Simulation summary

According to r2SCAN+U, barium cobalt orthosilicate (P6_3, no. 173) has a rigidity modulus of 33.6 GPa, a modulus of elasticity of 87.9 GPa, a Poisson ratio of 0.31, a theoretical density of 4.58 g/cm3, a bulk modulus of elasticity of 76.0 GPa and an elastic anisotropy (universal index) of 0.17.
According to DFT-r2SCAN, Pd6SnBi2 (I4mm, no. 107) has an orbital-resolved DOS at EF for Pd 4d (eV⁻¹ per Pd atom) of 0.25, an orbital-resolved DOS at EF for Sn 5s (eV⁻¹ per Sn atom) of 0.093, an orbital-resolved DOS at EF for Sn 5p (eV⁻¹ per Sn atom) of 0.22, an orbital-resolved DOS at EF for Bi 6s (eV⁻¹ per Bi atom) of 0.035 and an orbital-resolved DOS at EF for Bi 6p (eV⁻¹ per Bi atom) of 0.57.
At the r2SCAN+rVV10 level, Ca5Sn2Te2 (Cmce, no. 64) shows a stiffness coefficient c11 of 79.0 GPa, a stiffness coefficient c12 of 21.1 GPa, a stiffness coefficient c13 of 21.2 GPa, a stiffness coefficient c22 of 87.9 GPa, a stiffness coefficient c23 of 21.0 GPa and a stiffness coefficient c33 of 85.1 GPa.
At the DFT-HSE06 level, Li13P4N10Cl3 (Fm-3m) shows a theoretical bandgap of 5.1 eV.
At the DFT-r2SCAN level, Y3CuZn3 (C2/m) shows an electric field gradient Vzz at Cu of 4.36 ×10²¹ V/m², a Cu quadrupolar asymmetry parameter ηQ of 0.53, a magnitude of the Cu quadrupole coupling constant of 23.2 MHz and a maximum copper nuclear quadrupole resonance (NQR) frequency of 12.1 MHz.
According to r2SCAN+rVV10, AcRhBr (R-3m) has an E_f of -1.4 eV per atom.
According to DFT-r2SCAN, rubidium bisulfate (P2_1/c, no. 14) has a theoretical bandgap of 6.2 eV.
According to DFT-r2SCAN, AgTeO4 (P-1) has an average volume per atom of 13 Å^3/atom.
At the r2SCAN shifted to the HSE06 gap level, NaAcP2S6 (P-1, no. 2) shows a long-wavelength index of refraction of 2.19, an electronic part of the relative permittivity (εel) of 4.78, an index of refraction at 589 nm of 2.27, a Δn(λ → ∞) of 0.154, a birefringence (λ = 589 nm) of 0.167 and an Abbe number of 20.
According to r2SCAN+rVV10, rhenium trioxide fluoride (P2/c, no. 13) has an E_f of -1.9 eV per atom.
At the r2SCAN + SOC level, CsBiCuCl6 (C2, no. 5) shows a Cu orbital magnetic moment (spin quantization axis along b) of 0.026 Bohr magnetons and a local orbital moment on Cu with [0.86 0 1] as the spin quantisation axis of 0.026 Bohr magnetons.
According to r2SCAN+rVV10, Ba6AsP2 (C2/m, no. 12) has a plasma energy ħω_p of 0.22 eV, an RMS Fermi velocity of 1.23 ×10⁵ m/s, a smallest principal plasma frequency of 0.12 eV, a max. plasma freq. of 0.29 eV, a ρλ product along the best axis of 847 ×10⁻¹⁶ Ω m² and a transport spin polarization Pt of -59 %.
At the DFT-r2SCAN level, Rb2KPu3O12 (R-3m, no. 166) shows an E_f of -2.4 eV per atom.
According to DFT-r2SCAN, W2CoPt (I4/mmm, no. 139) has a plasma energy ħω_p of 5.28 eV, an RMS Fermi velocity of 5.05 ×10⁵ m/s, an electrical resistivity times electron MFP of 10.9 ×10⁻¹⁶ Ω m², a smallest principal plasma frequency of 3.93 eV, a max. plasma freq. of 5.84 eV and a ρλ product along the best axis of 8.97 ×10⁻¹⁶ Ω m².
At the DFT-r2SCAN level, Co2PtTe4 (Fd-3m, no. 227) shows a R(450 nm) of 46 %, a R(550 nm) of 50 %, a R(633 nm) of 50 % and a R(650 nm) of 50 %.
According to DFT-r2SCAN, Y3Zn9In2 (Immm) has a stiffness coefficient c11 of 148 GPa, a stiffness coefficient c12 of 68.9 GPa, a stiffness coefficient c13 of 30.1 GPa, a stiffness coefficient c22 of 96.0 GPa, a stiffness coefficient c23 of 60.2 GPa and a stiffness coefficient c33 of 154 GPa.
At the DFT-r2SCAN level, ZrCuIn (Cmcm, no. 63) shows an electric field gradient Vzz at Zr of 1.67 ×10²¹ V/m², a Zr quadrupolar asymmetry parameter ηQ of 0.66, a magnitude of the Zr quadrupole coupling constant of 7.10 MHz, a maximum zirconium nuclear quadrupole resonance (NQR) frequency of 1.99 MHz, an electric field gradient Vzz at Cu of -0.62 ×10²¹ V/m² and a Cu quadrupolar asymmetry parameter ηQ of 0.76.
At the r2SCAN+rVV10 level, Rb2ErPuTe4 (P2/m, no. 10) shows an average volume per atom of 37 Å^3/atom.
According to r2SCAN+rVV10, La4SiTeSe2 (P2/m, no. 10) has a R(450 nm) of 27 %, a R(550 nm) of 25 %, a R(633 nm) of 27 % and a R(650 nm) of 28 %.
According to DFT-r2SCAN, HfTi4Nb2 (R-3m) has a Nb-site μ_spin magnitude (incl. SOC) of 0.29 Bohr magnetons.
According to r2SCAN+U, Sr4CuZnW2O12 (P4/m, no. 83) has an E_f of -2.6 eV per atom.
According to DFT-r2SCAN, MgPd15In4 (P4/mmm) has an ε′(633 nm) of -8.0 and an ε″(633 nm) of 28.
At the r2SCAN+rVV10 level, Y8As3TeSe4 (R-3m, no. 166) shows an E_f of -1.9 eV per atom.
At the DFT-r2SCAN level, Er7Au2Te2 (C2/m, no. 12) shows an average QTAIM atomic volume of Er of 20.6 Å^3, an average QTAIM atomic volume of Au of 37.1 Å^3 and an average QTAIM atomic volume of Te of 38.3 Å^3.
At the DFT-r2SCAN level, Rh5Zn4Si (P4/mmm, no. 123) shows an ε′(633 nm) of -2.7 and an ε″(633 nm) of 16.
According to DFT-r2SCAN, CeRu2Al10 (Cmcm, no. 63) has an orbital-resolved DOS at EF for Ce 5d (eV⁻¹ per Ce atom) of 0.31, an orbital-resolved DOS at EF for Ce 4f (eV⁻¹ per Ce atom) of 1.07, an orbital-resolved DOS at EF for Ru 4d (eV⁻¹ per Ru atom) of 0.24 and an orbital-resolved DOS at EF for Al 3p (eV⁻¹ per Al atom) of 0.11.
At the DFT-r2SCAN level, LaIrSn2 (Cmcm, no. 63) shows a plasma energy ħω_p of 3.64 eV, an RMS Fermi velocity of 6.28 ×10⁵ m/s, an electrical resistivity times electron MFP of 23.8 ×10⁻¹⁶ Ω m², a smallest principal plasma frequency of 3.48 eV, a max. plasma freq. of 3.84 eV and a ρλ product along the best axis of 21.7 ×10⁻¹⁶ Ω m².
At the DFT-r2SCAN level, Ti2Fe (I4/mmm, no. 139) shows a bulk modulus of elasticity of 73.6 GPa.
According to DFT-r2SCAN, V3MoCr2 (P4/mmm, no. 123) has a largest local spin moment inside an integration sphere of 1.68 Bohr magnetons.
According to DFT-r2SCAN, Hf4BN3 (Pm-3m, no. 221) has a σ_abs/V for a small spherical nanoparticle in water at λ = 400–700 nm of 29 μm²/μm³ and a σ_abs/V for a small spherical nanoparticle in water at λ = 700–1350 nm of 8.0 μm²/μm³.
At the DFT-r2SCAN level, Li4ZnAl3 (P-4m2, no. 115) shows an average volume per atom of 15 Å^3/atom.
According to r2SCAN+rVV10, Rb2BeSiSe4 (Fddd) has an a-axis electron effective mass of 0.56 m₀, an electron effective mass along [010] of 1.4 m₀ and a me*[001] of 4.1 m₀.